Relaxed structures from a DFT study of interstitial H near the interface of SiO2 on Si(110)

They can include metastable forms and reference structures, such as a clean host or a free molecule. Learned potentials proposed many of the starting structures, and made any amorphous part.

A periodic cell (H7O73Si152, charge +1), relaxed in r2SCAN:
232
Lattice="10.8886 0 0 0 11.5491 0 -0.1241 0.8352 31.0585" pbc="T T T"
Si 1.529 4.104 0.525
Si 1.507 0.32 0.612
Si 7.931 2.161 0.625
Si 7.967 6.082 0.639
Si 2.869 6.055 0.671
Si 1.434 7.903 0.672
Si 2.727 9.87 0.702
Si 6.636 0.21 0.834
Si 2.911 2.204 0.761
Si 6.676 4.135 0.844
Si 8.077 9.929 0.806
Si 6.7 8.037 0.862
Si 9.508 2.199 2.43
Si 0.035 4.114 2.428
Si 9.525 6.037 2.449
Si 0.018 0.297 2.49
Si -0.002 7.955 2.553
Si 9.55 9.907 2.617
Si 4.072 6.041 2.692
Si 3.996 9.882 2.69
Si 5.347 0.249 2.759
Si 4.054 2.207 2.784
Si 5.401 4.119 2.777
Si 5.385 7.992 2.773
Si 8.185 2.191 4.447
Si 1.296 0.277 4.503
Si 1.289 4.122 4.47
Si 8.189 6.036 4.454
Si 1.301 7.959 4.531
Si 8.182 9.895 4.55
Si 6.819 0.266 4.571
Si 2.638 2.201 4.614
Si 6.836 4.116 4.593
Si 2.656 6.038 4.553
Si 6.83 7.965 4.596
Si 2.637 9.892 4.577
Si 9.498 2.188 6.418
Si 10.848 4.117 6.421
Si 9.496 6.042 6.426
Si 5.424 0.268 6.473
Si 10.853 0.266 6.45
Si 4.058 2.194 6.488
Si 5.432 4.114 6.485
Si 4.058 6.033 6.457
Si 5.424 7.961 6.488
Si 10.854 7.96 6.469
Si 4.056 9.89 6.467
Si 9.505 9.888 6.486
Si 1.341 0.261 8.373
Si 6.771 0.262 8.398
Si 2.697 2.189 8.401
Si 8.133 2.187 8.356
Si 1.334 4.111 8.352
Si 6.775 4.111 8.408
Si 2.702 6.033 8.383
Si 8.129 6.039 8.357
Si 1.344 7.958 8.387
Si 6.767 7.961 8.419
Si 2.703 9.885 8.4
Si 8.129 9.884 8.396
Si 4.05 2.183 10.324
Si 9.499 2.181 10.282
Si -0.034 4.111 10.277
Si 5.412 4.108 10.328
Si 4.053 6.033 10.315
Si 9.498 6.038 10.277
Si -0.02 7.956 10.314
Si 5.411 7.959 10.347
Si 4.051 9.882 10.338
Si 9.505 9.877 10.306
Si -0.029 11.804 10.298
Si 5.41 11.807 10.318
Si 2.671 2.18 12.229
Si 8.136 2.176 12.214
Si 1.321 4.113 12.209
Si 6.782 4.107 12.239
Si 2.69 6.032 12.233
Si 8.139 6.035 12.205
Si 8.151 9.873 12.231
Si 1.32 11.798 12.235
Si 6.785 11.791 12.224
Si 1.328 7.956 12.259
Si 6.777 7.961 12.273
Si 2.688 9.88 12.269
Si 4.065 2.162 14.117
Si 9.509 2.176 14.129
Si -0.037 4.106 14.135
Si 4.069 6.041 14.145
Si 9.486 6.038 14.13
Si 5.41 11.797 14.131
Si 5.405 4.091 14.151
Si -0.028 7.947 14.198
Si 5.407 7.966 14.208
Si 4.031 9.876 14.219
Si 9.493 9.865 14.168
Si -0.037 11.794 14.166
Si 2.757 2.142 16.05
Si 1.44 4.074 15.973
Si 8.063 6.03 16.005
Si 8.067 9.882 16.049
Si 6.775 11.835 16.039
Si 8.193 2.187 16.073
Si 6.764 4.079 16.07
Si 2.718 6.029 16.059
Si 1.331 11.818 16.089
Si 1.288 7.925 16.169
Si 6.694 7.966 16.194
Si 2.655 9.857 16.168
Si 9.492 5.885 17.822
Si 0.163 4.148 17.886
Si 9.44 9.931 17.922
Si 5.398 11.779 17.931
Si 4.08 2.163 18
Si 9.632 2.262 17.975
Si 5.447 4.066 18.03
Si 4.035 5.961 18.008
Si 10.673 7.918 18.033
Si -0.019 11.779 18.024
Si 3.964 9.945 18.149
Si 5.283 7.929 18.16
O 8.602 5.383 19.141
H 3.187 2.144 19.199
O 8.635 2.577 19.322
O 0.986 4.317 19.323
O 3.079 5.942 19.348
O 8.57 10.134 19.349
O 6.386 11.697 19.283
O 6.393 3.983 19.402
O 0.844 11.582 19.417
O 6.125 7.728 19.596
O 3.135 10.28 19.552
Si 7.964 4.037 19.756
Si 7.374 10.803 20.148
Si 1.886 5.321 20.233
Si 0.28 7.92 20.318
Si 1.776 10.653 20.369
H 8.283 1.316 20.564
O 1.01 6.549 20.816
O 1.073 9.259 20.784
H 9.841 7.968 20.962
Si 6.121 8.204 21.131
O 6.709 9.741 21.131
O 8.026 12.089 21.153
O 8.272 4.058 21.321
O 2.492 4.503 21.475
O 1.977 11.482 21.734
O 4.643 8.27 21.79
O 6.991 7.228 22.098
O 3.16 2.11 22.384
O 4.965 4.038 22.382
Si 3.369 3.707 22.54
Si 8.753 4.615 22.747
Si 7.705 0.931 22.828
O 6.597 2.064 22.828
O 9.199 6.174 22.766
Si 2.132 0.993 22.943
O 10.018 3.766 23.253
Si 8.126 7.282 23.277
O 9.104 1.327 23.441
O 0.761 1.727 23.416
Si 6.082 3.49 23.427
Si 4.46 8.37 23.403
O 8.455 8.873 23.434
O 7.113 11.148 23.408
O 7.401 4.402 23.638
O 3.218 9.303 23.778
Si 10.274 2.334 23.962
O 4.153 6.889 24.001
O 5.846 8.981 24.013
O 2.938 4.067 24.067
Si 7.269 9.732 24.165
O 2.713 11.792 24.254
O 0.792 10.111 24.602
H 0.356 9.265 24.722
O 7.853 6.861 24.832
Si 2.39 10.286 24.771
O 5.348 3.319 24.859
Si 3.885 3.824 25.371
Si 3.618 6.729 25.534
O 10.108 2.521 25.56
O 2.017 6.999 25.618
O 7.629 10.037 25.7
O 10.304 7.17 25.909
O 9.095 4.886 26.109
O 3.992 5.263 26.109
Si 8.83 6.483 26.081
H 6.667 0.771 26.267
O 3.26 2.69 26.31
O 2.858 10.037 26.303
O 4.388 7.877 26.355
Si 9.47 3.442 26.744
Si 0.825 7.037 26.713
Si 6.775 10.947 26.763
O 5.322 10.303 26.908
Si 4.086 9.302 27.064
O 8.132 2.804 27.399
O 8.143 7.044 27.423
O 1.376 1.299 27.57
O 0.912 5.732 27.63
Si 2.654 2.267 27.739
O 1.021 8.291 27.695
O 10.493 3.581 27.988
O 7.486 10.897 28.207
O 9.869 12.031 28.341
O 2.188 3.615 28.512
O 9.685 9.428 28.481
O 3.75 1.464 28.62
Si 0.812 4.459 28.602
O 3.885 8.928 28.622
O 7.374 4.955 28.686
Si 0.545 12.118 28.75
O 5.927 2.834 28.84
Si 7.447 3.357 28.769
Si 7.416 6.553 28.78
O 5.909 7.15 28.848
Si 0.355 9.177 28.857
O 1.114 10.608 28.916
Si 8.934 10.811 28.876
Si 4.769 8.005 29.629
Si 4.812 2.045 29.694
O 8.302 2.918 30.085
O 0.566 4.886 30.14
O 8.296 6.98 30.084
O 0.678 1.332 30.173
O 0.461 8.509 30.32
O 3.758 7.011 30.415
O 5.542 0.881 30.542
O 8.845 10.882 30.48
O 5.53 8.999 30.644
H 3.544 10.703 30.618
O 4.012 3.024 30.701
H 5.595 5.032 30.768

A periodic cell (H7O73Si152, charge -1), relaxed in r2SCAN:
232
Lattice="10.8886 0 0 0 11.5491 0 -0.1241 0.8352 31.0585" pbc="T T T"
Si 1.513 4.05 0.496
Si 1.528 0.298 0.593
Si 7.953 2.139 0.593
Si 7.972 6.068 0.63
Si 1.444 7.872 0.644
Si 2.932 2.182 0.75
Si 2.857 6.003 0.669
Si 2.737 9.842 0.687
Si 6.643 0.199 0.82
Si 6.694 4.111 0.829
Si 6.693 8.018 0.844
Si 8.078 9.912 0.786
Si 9.512 2.179 2.419
Si 0.039 4.093 2.417
Si 9.531 6.023 2.441
Si 0.03 0.281 2.475
Si 0.009 7.94 2.536
Si 9.552 9.891 2.604
Si 4.069 6.018 2.689
Si 4.002 9.868 2.68
Si 5.359 0.235 2.753
Si 4.066 2.193 2.779
Si 5.417 4.104 2.766
Si 5.386 7.974 2.763
Si 8.193 2.18 4.439
Si 8.199 6.028 4.45
Si 1.302 0.268 4.496
Si 1.294 4.112 4.462
Si 1.308 7.951 4.522
Si 8.191 9.884 4.545
Si 6.825 0.256 4.57
Si 2.647 2.193 4.608
Si 6.843 4.108 4.589
Si 2.663 6.028 4.555
Si 6.833 7.955 4.589
Si 2.647 9.885 4.571
Si -0.026 0.265 6.448
Si 9.504 2.185 6.413
Si 10.857 4.115 6.418
Si 9.503 6.041 6.423
Si 5.433 0.266 6.475
Si 4.063 2.193 6.489
Si 5.441 4.112 6.485
Si 4.064 6.032 6.46
Si -0.024 7.959 6.466
Si 5.433 7.96 6.487
Si 4.061 9.888 6.466
Si 9.512 9.887 6.485
Si 1.347 0.267 8.377
Si 6.778 0.268 8.404
Si 2.708 2.195 8.407
Si 8.142 2.192 8.352
Si 1.341 4.118 8.352
Si 6.781 4.117 8.412
Si 2.712 6.04 8.388
Si 8.139 6.046 8.357
Si 1.35 7.965 8.388
Si 6.774 7.967 8.421
Si 2.713 9.891 8.405
Si 8.14 9.891 8.401
Si 4.058 2.197 10.336
Si 9.506 2.194 10.279
Si -0.024 4.125 10.28
Si 5.423 4.122 10.338
Si 4.062 6.048 10.322
Si 9.504 6.052 10.28
Si -0.011 7.971 10.321
Si 4.059 9.895 10.347
Si 9.511 9.892 10.318
Si -0.018 11.819 10.306
Si 5.421 11.82 10.33
Si 5.424 7.974 10.355
Si 2.683 2.2 12.247
Si 8.145 2.196 12.208
Si 1.331 4.134 12.213
Si 2.702 6.055 12.242
Si 8.149 6.057 12.211
Si 8.162 9.898 12.25
Si 1.33 11.817 12.248
Si 6.789 11.813 12.244
Si 6.788 4.128 12.255
Si 1.337 7.979 12.267
Si 6.785 7.987 12.287
Si 2.702 9.902 12.283
Si 4.069 2.188 14.147
Si 9.519 2.196 14.115
Si -0.026 4.127 14.136
Si 9.503 6.068 14.131
Si 5.415 4.118 14.178
Si 4.082 6.074 14.155
Si -0.015 7.985 14.208
Si 5.417 8.002 14.226
Si 4.035 9.912 14.243
Si 9.499 9.898 14.193
Si -0.019 11.822 14.184
Si 5.421 11.828 14.164
Si 1.453 4.111 15.971
Si 8.073 6.065 15.993
Si 2.773 2.173 16.095
Si 8.213 2.207 16.053
Si 6.787 4.104 16.089
Si 2.71 6.071 16.05
Si 8.081 9.917 16.084
Si 1.316 11.859 16.137
Si 6.782 11.864 16.079
Si 1.303 7.982 16.18
Si 6.702 8 16.212
Si 2.675 9.915 16.209
Si 9.501 5.961 17.813
Si 0.164 4.205 17.87
Si 4.127 2.198 18.044
Si 9.625 2.344 17.97
Si 4.02 5.99 17.995
Si 10.684 7.979 18.03
Si 9.409 9.975 18.002
Si 5.472 11.817 18.04
Si 5.465 4.129 18.061
Si -0.054 11.836 18.087
Si 5.269 7.948 18.181
Si 3.994 9.999 18.209
O 8.562 2.796 19.143
O 8.564 5.55 19.107
H 3.213 2.201 19.224
O 0.997 4.357 19.293
O 3.085 5.952 19.344
O 6.468 11.753 19.345
O 6.371 4.167 19.443
O 8.518 10.085 19.386
O 0.877 11.618 19.42
O 6.059 7.65 19.61
O 3.139 10.318 19.59
Si 7.965 4.181 19.754
Si 1.891 5.332 20.238
Si 0.283 7.939 20.322
Si 7.426 10.862 20.303
Si 1.771 10.691 20.413
O 1.024 6.572 20.806
O 1.07 9.279 20.774
H 9.838 7.972 20.944
Si 6.054 8.192 21.134
O 6.58 9.719 21.074
O 8.377 4.21 21.278
O 8.099 11.854 21.37
O 2.474 4.493 21.467
O 4.565 8.21 21.789
O 1.94 11.483 21.788
H 10.203 2.036 22.126
O 6.922 7.237 22.119
O 4.937 4.015 22.326
O 3.133 2.089 22.391
Si 3.357 3.681 22.529
O 6.652 2.095 22.705
Si 8.765 4.695 22.764
O 9.173 6.285 22.785
Si 7.679 0.853 22.853
Si 2.135 0.974 23.033
Si 6.104 3.472 23.332
Si 8.058 7.338 23.296
O 9.962 3.902 23.416
Si 4.389 8.294 23.402
O 8.315 8.945 23.437
O 7.331 4.501 23.539
O 6.82 11.209 23.525
O 0.879 1.651 23.746
Si 10.212 2.242 23.651
O 8.894 1.202 23.817
O 3.087 9.144 23.783
O 4.141 6.805 24.013
O 2.956 4.066 24.059
O 5.728 8.944 24.056
Si 7.115 9.784 24.18
O 2.873 11.685 24.226
H 0.335 9.316 24.626
O 0.795 10.155 24.682
O 5.375 3.278 24.783
Si 2.405 10.237 24.77
O 7.821 6.903 24.858
Si 3.931 3.775 25.327
O 10.129 2.539 25.433
Si 3.627 6.647 25.547
O 2.023 6.908 25.652
O 7.52 10.011 25.729
O 10.297 7.138 25.911
O 9.026 4.88 26.141
O 4.029 5.19 26.123
Si 8.81 6.465 26.071
H 6.512 0.746 26.34
O 3.323 2.636 26.284
O 2.892 9.975 26.302
O 4.39 7.795 26.384
Si 9.491 3.378 26.601
Si 0.811 7.005 26.712
Si 6.717 10.926 26.807
Si 4.073 9.214 27.092
O 5.315 10.21 27.096
O 8.156 2.769 27.366
O 8.148 7.048 27.434
O 1.419 1.258 27.559
Si 2.678 2.252 27.696
O 0.877 5.757 27.71
O 1.016 8.292 27.662
O 10.49 3.54 27.911
O 7.499 10.922 28.225
O 9.894 12.025 28.352
O 2.188 3.6 28.462
O 9.689 9.422 28.488
O 3.767 1.473 28.618
Si 0.781 4.404 28.559
O 3.814 8.801 28.647
Si 7.509 3.327 28.727
O 7.423 4.929 28.726
Si 0.572 12.103 28.73
Si 7.441 6.527 28.775
Si 0.363 9.162 28.832
O 5.976 2.824 28.857
O 5.921 7.093 28.879
O 1.127 10.589 28.931
Si 8.949 10.813 28.867
Si 4.76 7.933 29.634
Si 4.836 2.049 29.676
O 8.342 2.88 30.073
O 0.544 4.773 30.132
O 8.311 6.977 30.089
O 0.709 1.318 30.161
O 0.475 8.48 30.299
O 5.532 0.873 30.548
O 3.791 6.924 30.457
O 8.866 10.871 30.483
O 5.506 8.958 30.643
H 3.564 10.679 30.612
O 4.036 3.025 30.698
H 5.604 5.012 30.766

A periodic cell (H7O73Si152, charge -1), relaxed in r2SCAN:
232
Lattice="10.8886 0 0 0 11.5491 0 -0.1241 0.8352 31.0585" pbc="T T T"
Si 1.499 4.121 0.537
Si 1.474 0.327 0.61
Si 7.934 6.116 0.643
Si 7.894 2.183 0.666
Si 2.852 6.063 0.684
Si 1.425 7.915 0.651
Si 2.709 9.887 0.699
Si 6.605 0.228 0.844
Si 2.863 2.218 0.793
Si 8.049 9.944 0.799
Si 6.651 4.163 0.865
Si 6.652 8.063 0.854
Si 9.492 2.216 2.446
Si 0.013 4.136 2.437
Si 9.502 6.061 2.448
Si -0.004 0.308 2.494
Si 10.873 7.975 2.537
Si 9.524 9.92 2.616
Si 4.057 6.058 2.703
Si 3.977 9.897 2.69
Si 5.331 0.26 2.775
Si 4.038 2.219 2.8
Si 5.384 4.136 2.797
Si 5.369 8.01 2.781
Si 1.287 0.291 4.504
Si 8.181 2.206 4.46
Si 1.282 4.139 4.473
Si 8.184 6.054 4.458
Si 1.29 7.975 4.522
Si 6.814 0.28 4.579
Si 2.63 2.216 4.628
Si 6.831 4.132 4.603
Si 2.647 6.056 4.561
Si 6.824 7.981 4.598
Si 2.629 9.907 4.577
Si 8.178 9.909 4.558
Si 9.503 2.203 6.422
Si 10.854 4.133 6.427
Si 9.5 6.056 6.424
Si 5.429 0.282 6.482
Si 10.859 0.281 6.456
Si 4.061 2.209 6.496
Si 5.436 4.129 6.496
Si 4.061 6.05 6.459
Si 5.429 7.976 6.492
Si 10.859 7.974 6.468
Si 4.059 9.904 6.461
Si 9.51 9.903 6.489
Si 1.357 0.275 8.375
Si 6.788 0.275 8.402
Si 2.715 2.203 8.413
Si 8.149 2.201 8.358
Si 1.351 4.126 8.352
Si 6.789 4.125 8.413
Si 2.719 6.048 8.389
Si 8.146 6.053 8.358
Si 1.358 7.972 8.383
Si 6.784 7.974 8.418
Si 2.72 9.898 8.395
Si 8.147 9.898 8.404
Si 4.079 2.195 10.331
Si 9.526 2.195 10.276
Si -0.003 4.125 10.28
Si 5.439 4.121 10.337
Si 4.081 6.047 10.315
Si 9.524 6.05 10.272
Si 0.007 7.969 10.316
Si 5.443 7.972 10.349
Si 4.08 9.893 10.322
Si 9.532 9.892 10.311
Si 0.001 11.819 10.304
Si 5.44 11.819 10.326
Si 2.714 2.191 12.241
Si 8.174 2.189 12.205
Si 1.365 4.123 12.205
Si 6.816 4.118 12.246
Si 2.733 6.046 12.237
Si 8.178 6.045 12.201
Si 2.73 9.891 12.247
Si 8.19 9.89 12.241
Si 1.362 11.809 12.237
Si 6.82 11.806 12.232
Si 1.366 7.968 12.255
Si 6.82 7.975 12.27
Si 4.107 2.173 14.136
Si 9.556 2.179 14.107
Si 0.016 4.107 14.128
Si 9.547 6.041 14.11
Si 4.127 6.058 14.142
Si 5.46 11.814 14.149
Si 5.457 4.099 14.171
Si 0.017 7.963 14.194
Si 5.468 7.983 14.21
Si 4.085 9.89 14.179
Si 9.54 9.884 14.175
Si 0.019 11.807 14.172
Si 1.5 4.095 15.961
Si 8.138 6.025 15.978
Si 2.759 6.053 16.036
Si 2.81 2.151 16.079
Si 8.268 2.174 16.055
Si 6.835 4.072 16.081
Si 2.721 9.881 16.108
Si 8.142 9.908 16.07
Si 1.367 11.83 16.115
Si 6.82 11.84 16.068
Si 1.341 7.958 16.159
Si 6.795 7.964 16.175
Si 9.554 5.94 17.812
Si 0.224 4.194 17.871
Si 4.15 2.153 18.033
Si 9.713 2.306 17.963
Si 5.495 4.078 18.042
Si 4.078 5.962 17.976
Si 10.729 7.971 18.021
Si 9.477 9.974 17.989
Si 5.482 11.766 18.011
Si 5.377 7.89 18.114
Si 4.073 9.879 18.051
Si 0.068 11.799 18.113
O 8.636 2.752 19.133
O 8.611 5.51 19.101
H 3.24 2.165 19.215
O 1.059 4.363 19.291
O 3.13 5.981 19.314
O 6.466 11.706 19.326
O 6.417 4.111 19.415
O 3.124 9.949 19.373
O 8.55 10.077 19.351
O 1.063 11.585 19.396
O 6.122 7.677 19.584
Si 8.008 4.132 19.72
Si 1.94 5.37 20.225
Si 0.311 7.971 20.318
Si 1.977 10.588 20.35
Si 7.461 10.847 20.268
O 1.054 6.601 20.777
O 1.054 9.318 20.807
H 9.855 7.966 20.925
Si 6.105 8.197 21.116
O 6.665 9.715 21.1
O 8.395 4.132 21.258
O 8.146 11.878 21.298
O 2.521 4.595 21.484
O 2.597 11.324 21.593
O 4.62 8.214 21.771
O 6.977 7.227 22.09
O 2.806 2.092 22.224
H 0.496 11.968 22.177
O 4.877 3.776 22.3
Si 3.257 3.588 22.499
Si 8.689 4.635 22.75
Si 7.828 0.845 22.805
Si 1.799 0.871 22.762
O 6.764 2.049 22.803
O 9.175 6.192 22.809
Si 6.058 3.393 23.339
Si 8.086 7.291 23.289
O 9.855 3.769 23.396
Si 4.434 8.331 23.382
O 9.194 1.236 23.536
O 7.242 4.496 23.489
O 8.412 8.883 23.455
O 7.094 11.203 23.588
O 0.866 1.988 23.772
O 3.158 9.194 23.777
O 2.96 4.025 24.042
O 4.18 6.844 24.002
O 5.799 8.979 24.003
Si 10.259 2.345 24.076
H 0.162 9.743 24.089
O 2.408 11.649 24.116
Si 7.22 9.736 24.196
Si 2.281 10.183 24.723
O 5.361 3.239 24.807
O 7.79 6.873 24.848
O 0.747 9.656 24.844
Si 3.912 3.772 25.321
Si 3.619 6.67 25.517
O 2.01 6.896 25.615
O 9.976 2.512 25.677
O 7.56 9.914 25.769
O 10.256 7.117 25.913
O 4.032 5.208 26.081
Si 8.767 6.491 26.086
O 8.952 4.891 26.18
O 3.296 2.673 26.324
O 2.842 10.037 26.257
H 6.654 12.252 26.309
O 4.338 7.833 26.378
Si 0.796 7.042 26.665
Si 9.37 3.46 26.805
Si 6.74 10.876 26.796
Si 4.023 9.275 27.043
O 5.279 10.264 26.997
O 8.099 7.079 27.439
O 8.045 2.811 27.482
O 1.34 1.323 27.572
O 1.015 8.305 27.647
Si 2.622 2.291 27.72
O 0.855 5.781 27.669
O 10.399 3.633 28.055
O 7.459 10.848 28.25
O 9.84 12.025 28.358
O 2.13 3.636 28.489
O 9.684 9.419 28.5
Si 0.759 4.491 28.6
O 3.801 8.906 28.621
O 3.685 1.494 28.662
Si 0.521 12.126 28.739
Si 7.387 3.396 28.828
O 7.343 4.994 28.772
Si 7.388 6.594 28.792
Si 0.367 9.177 28.816
O 5.86 2.902 28.912
O 5.879 7.179 28.878
O 1.104 10.621 28.908
Si 8.919 10.793 28.883
Si 4.715 8.023 29.623
Si 4.748 2.077 29.721
O 8.253 2.937 30.135
O 8.269 7.035 30.1
O 0.649 1.328 30.178
O 0.548 4.898 30.161
O 0.493 8.505 30.287
O 3.739 7.008 30.436
O 8.841 10.874 30.497
O 5.49 0.916 30.572
H 3.524 10.733 30.615
O 3.96 3.055 30.74
O 5.461 9.023 30.657
H 5.554 5.044 30.804

A periodic cell (H7O73Si152, charge -1), relaxed in r2SCAN:
232
Lattice="10.8886 0 0 0 11.5491 0 -0.1241 0.8352 31.0585" pbc="T T T"
Si 1.517 4.092 0.523
Si 1.499 0.318 0.604
Si 7.929 2.16 0.611
Si 7.96 6.083 0.63
Si 2.862 6.044 0.674
Si 1.436 7.899 0.672
Si 2.724 9.87 0.701
Si 6.628 0.211 0.826
Si 2.909 2.201 0.758
Si 6.673 4.134 0.839
Si 8.07 9.927 0.803
Si 6.687 8.036 0.853
Si 9.502 2.203 2.422
Si 0.03 4.118 2.427
Si 9.52 6.044 2.442
Si 0.015 0.302 2.485
Si -0.004 7.962 2.55
Si 9.542 9.913 2.616
Si 4.069 6.042 2.692
Si 3.994 9.888 2.689
Si 5.35 0.253 2.758
Si 4.053 2.21 2.781
Si 5.403 4.122 2.775
Si 5.383 7.995 2.77
Si 8.187 2.201 4.444
Si 1.295 0.288 4.5
Si 1.288 4.132 4.469
Si 8.191 6.048 4.453
Si 1.3 7.97 4.53
Si 6.818 0.277 4.574
Si 2.64 2.212 4.613
Si 6.836 4.127 4.592
Si 2.656 6.049 4.554
Si 6.828 7.976 4.595
Si 2.64 9.904 4.579
Si 8.183 9.906 4.554
Si 10.859 0.284 6.45
Si 9.501 2.204 6.413
Si 10.852 4.135 6.422
Si 9.499 6.06 6.425
Si 5.428 0.286 6.479
Si 4.059 2.213 6.492
Si 5.436 4.132 6.488
Si 4.059 6.052 6.459
Si 5.428 7.979 6.491
Si 10.859 7.978 6.472
Si 4.057 9.907 6.473
Si 9.508 9.907 6.488
Si 1.345 0.286 8.375
Si 6.777 0.285 8.405
Si 2.705 2.213 8.409
Si 8.141 2.21 8.351
Si 1.338 4.136 8.354
Si 6.781 4.135 8.41
Si 2.708 6.058 8.387
Si 8.137 6.064 8.36
Si 1.347 7.983 8.393
Si 6.773 7.986 8.422
Si 2.71 9.91 8.412
Si 8.138 9.909 8.402
Si -0.014 0.285 10.304
Si 5.42 0.287 10.33
Si 4.059 2.213 10.334
Si 9.507 2.208 10.274
Si -0.024 4.141 10.282
Si 5.422 4.138 10.332
Si 4.064 6.065 10.316
Si 9.506 6.069 10.282
Si -0.012 7.99 10.324
Si 9.511 9.912 10.315
Si 5.424 7.991 10.355
Si 4.059 9.911 10.354
Si 2.687 2.208 12.244
Si 8.145 2.208 12.202
Si 1.341 4.145 12.21
Si 6.789 4.14 12.246
Si 2.704 6.072 12.235
Si 8.147 6.071 12.21
Si 8.162 9.916 12.245
Si 1.33 11.83 12.247
Si 6.785 11.827 12.245
Si 1.343 7.997 12.266
Si 6.787 8.003 12.284
Si 2.708 9.92 12.295
Si 9.536 2.192 14.092
Si -0.022 4.131 14.127
Si 4.09 6.09 14.143
Si 9.52 6.074 14.118
Si 4.057 2.196 14.156
Si 5.407 4.125 14.159
Si -0.018 8.003 14.2
Si 5.422 8.022 14.225
Si 9.517 9.929 14.169
Si 0.02 11.835 14.201
Si 5.415 11.837 14.165
Si 4.023 9.925 14.275
Si 8.234 2.214 16.025
Si 1.456 4.113 15.963
Si 6.803 4.102 16.048
Si 2.69 6.09 16.019
Si 8.1 6.056 15.983
Si 2.714 2.13 16.074
Si 8.124 9.938 16.069
Si 6.805 11.873 16.061
Si 1.302 8.01 16.17
Si 6.76 8.003 16.18
Si 2.626 9.975 16.223
Si 1.188 11.874 16.255
Si 9.511 5.969 17.823
Si 9.623 2.339 17.947
Si 0.162 4.202 17.861
Si 4.028 5.996 17.931
Si 4.106 2.192 17.99
Si 5.441 4.123 17.98
Si 10.667 8.002 18.011
Si 9.387 10.008 18.038
Si 5.457 11.817 17.992
Si 5.325 7.924 18.117
Si 4.058 9.951 18.159
Si 10.706 11.871 18.562
O 8.522 2.845 19.087
O 8.568 5.585 19.135
O 1.366 11.501 19.11
H 3.247 2.22 19.211
O 1.016 4.342 19.29
O 3.119 5.951 19.308
O 8.332 9.946 19.327
O 6.319 4.215 19.387
O 6.381 11.74 19.36
O 6.07 7.638 19.585
Si 7.908 4.208 19.689
O 3.418 10.135 19.693
H 10.142 11.976 19.973
Si 1.922 5.34 20.194
Si 0.334 7.951 20.276
Si 1.985 10.615 20.312
Si 7.336 10.802 20.261
O 1.166 9.277 20.704
O 1.058 6.574 20.78
H 9.928 8.02 20.985
Si 6.058 8.149 21.108
O 6.531 9.695 21.136
O 8.23 4.165 21.254
O 8.023 11.813 21.322
O 2.516 4.521 21.45
O 2.019 11.464 21.69
O 4.584 8.117 21.797
O 6.969 7.189 22.078
O 3.111 2.109 22.387
O 4.964 3.987 22.372
Si 3.366 3.699 22.518
Si 8.724 4.592 22.706
Si 7.677 0.8 22.798
O 6.598 1.996 22.805
O 9.187 6.152 22.806
Si 2.1 0.963 22.911
O 9.969 3.692 23.184
Si 8.088 7.26 23.259
O 0.711 1.657 23.392
Si 6.092 3.406 23.392
Si 4.421 8.289 23.393
O 8.392 8.857 23.436
O 9.027 1.249 23.541
O 7.39 4.35 23.62
O 6.993 11.16 23.628
O 3.173 9.229 23.762
Si 10.21 2.267 23.921
O 4.116 6.822 24.031
O 5.788 8.902 24.03
O 2.94 4.066 24.053
Si 7.199 9.686 24.199
O 2.682 11.749 24.227
H 0.36 9.189 24.524
O 0.767 10.052 24.615
Si 2.368 10.242 24.737
O 5.346 3.275 24.84
O 7.813 6.842 24.828
Si 3.891 3.79 25.343
O 10.122 2.534 25.533
Si 3.598 6.674 25.558
O 1.994 6.941 25.639
O 7.571 9.864 25.767
O 10.278 7.165 25.909
O 9.079 4.884 26.115
O 3.983 5.21 26.132
Si 8.8 6.476 26.06
O 3.249 2.658 26.288
O 2.846 10.009 26.277
H 6.71 12.23 26.277
O 4.353 7.829 26.389
Si 9.464 3.429 26.71
Si 0.793 7.026 26.712
Si 6.768 10.859 26.78
O 5.287 10.28 26.962
Si 4.053 9.272 27.061
O 8.125 2.796 27.384
O 8.124 7.033 27.416
O 1.362 1.286 27.568
Si 2.64 2.26 27.716
O 0.853 5.742 27.665
O 1.017 8.285 27.687
O 10.475 3.556 27.976
O 7.47 10.836 28.238
O 9.854 12.007 28.342
O 2.17 3.612 28.485
O 9.685 9.404 28.498
O 3.73 1.467 28.618
Si 0.784 4.44 28.594
O 3.842 8.903 28.629
Si 7.444 3.348 28.749
O 7.358 4.947 28.693
Si 0.531 12.108 28.744
O 5.923 2.823 28.833
Si 7.403 6.546 28.77
O 5.896 7.142 28.855
Si 0.359 9.164 28.853
O 1.108 10.601 28.919
Si 8.927 10.783 28.883
Si 4.749 7.995 29.625
Si 4.8 2.045 29.682
O 8.295 2.91 30.072
O 0.549 4.845 30.144
O 8.285 6.976 30.075
O 0.665 1.324 30.168
O 0.474 8.495 30.317
O 3.754 6.993 30.422
O 5.524 0.883 30.542
O 8.855 10.871 30.49
O 5.508 8.994 30.641
H 3.538 10.704 30.615
O 4.005 3.03 30.691
H 5.589 5.032 30.766
